Simulation summary

At the transition-state theory on optB88-vdW//r²SCAN+rVV10 level, the reaction [C7H17NO2Si]H* + Hf(NMe2)4 → [C7H17NO2Si]Hf(NMe2)3* + HNMe2 (Hf(NMe2)4 = tetrakis(dimethylamido)hafnium) at a full inhibitor layer of (3-aminopropyl)triethoxysilane (bound by APTES + H* → SiC7H18NO2* + C2H6O; 1.4 per nm²) on amorphous SiO₂ film surface with an areal OH density of 4.1/nm² (1.45 nm² surface unit cell, gas-phase pressure of 10 Pa) (remark: not checked against measurements; a higher saddle may lie on the way; one patch of a glass that a learned potential made; the slab has a lower form; with estimated vibrations) shows a log10 of the first-order rate constant for reaction of the adsorbed species, in s⁻¹, at 250 °C of 9.1.